- In2SSe2 [#12], two-dimensional crystal, 1 layer thick: LDA reciprocal of the direction-averaged inverse hole effective mass 0.315 mₑ
- In6PAs5 [#146]: r2SCAN (remark: doubtful: the gap is so narrow that the bands may be inverted) reciprocal of the direction-averaged inverse hole effective mass 0.065 mₑ
- LaLu3Al4O12 [#229]: AM05 reciprocal of the direction-averaged inverse hole effective mass 0.765 mₑ
- Ba2HfSe4 [#139]: r2SCAN reciprocal of the direction-averaged inverse hole effective mass 0.772 mₑ
- KLiAgVO4 [#82]: LAK (remark: doubtful) reciprocal of the direction-averaged inverse hole effective mass 5.178 mₑ
- NbTeI3 [#13]: r2SCAN+D3(BJ) reciprocal of the direction-averaged inverse hole effective mass 1.129 mₑ
- Pb6STe2Se3 [#12]: r2SCAN (remark: doubtful) reciprocal of the direction-averaged inverse hole effective mass 0.138 mₑ
- MgCu2TiS4 [#82]: AM05 (remark: doubtful) reciprocal of the direction-averaged inverse hole effective mass 1.174 mₑ
- Bi5SbTe2S7 [#8]: r2SCAN+D4 reciprocal of the direction-averaged inverse hole effective mass 0.486 mₑ
- Mn3BeSe4 [#215]: HSE06 (remark: not the ground state) reciprocal of the direction-averaged inverse hole effective mass 0.422 mₑ, maximum site-projected spin moment 4.533 μ_B, ΔE_mix vs. F-43m BeSe and F-43m MnSe 37.14 meV atom⁻¹
- BaCdOS [#186]: r2SCAN+D3(BJ) (remark: doubtful) reciprocal of the direction-averaged inverse hole effective mass 0.681 mₑ
- WMo2S4Te2 [#8]: SOGGA reciprocal of the direction-averaged inverse hole effective mass 1.095 mₑ